When indium phosphide (InP) (R-3m) is calculated with HSE06@PBE, the calculated band gap is 1.09 eV. When InP (phase not stated) is measured, the band gap is 1.35 eV (p-type layer).